Calculated properties

| Crystal | Symmetry | Theory | Valence split off energy [eV] | Valence spin splitting [meV] | Valence spin splitting coefficient α [eV Å] | Conduction spin splitting [meV] | Conduction spin splitting coefficient α [eV Å] |
|---|---|---|---|---|---|---|---|
| Sr$_3$NF$_3$ | Pm-3m, no. 221 | r2SCAN + spin-orbit coupling | 0.039 | 0.00 | 0.00 | 0.00 | 0.00 |